Formula & Space group & Case & Method & Result \\
\hline
CsZnInP2 & C2/m & (010) surface, 4.2 Å film & r2SCAN & conduction band minimum below the vacuum level 2.34 eV \\
trigonal Y$_{3}$Cu$_{2}$In$_{3}$ intermetallic & P31m & neutral indium vacancy (VIn), 24-atom simulation cell & r2SCAN & mean radial shift ⟨Δr⟩ of the defect's first neighbours (negative if inward) -0.037 Å; maximum host-atom displacement 0.266 Å \\